{"compound": "YRh3", "space_group": "P63/mmc", "system": "(20-23) surface", "method": "r2SCAN", "γ_surf [J m⁻²]": 2.0}
{"compound": "monoclinic Ga2InNa3O6(10-1) surface", "space_group": "#12", "method": "r²SCAN+rVV10", "γ_surf [J m⁻²]": 0.9}
{"compound": "hexagonal MoCoN2(10-12) surface", "space_group": "#194", "method": "r2SCAN", "remark": "perhaps lowered by a distortion", "γ_surf [J m⁻²]": 2.4}
{"compound": "tetragonal Sn2Pd(110) surface", "space_group": "#127", "method": "r2SCAN", "γ_surf [J m⁻²]": 0.7}
{"compound": "YPd4Cu6Au2", "space_group": "Cm", "system": "(101) surface", "method": "r2SCAN", "γ_surf [J m⁻²]": 1.5}
{"compound": "tetragonal Ni2YSi2(112) surface", "space_group": "#139", "system": "NSP calculation", "method": "r2SCAN", "γ_surf [J m⁻²]": 1.8}
{"compound": "Heusler ZnNi2Ge(331) surface", "system": "NSP calculation", "method": "r2SCAN", "γ_surf [J m⁻²]": 1.3}
{"compound": "orthorhombic InZnSbTe(100) surface", "space_group": "#31", "method": "r²SCAN+rVV10", "γ_surf [J m⁻²]": 0.5}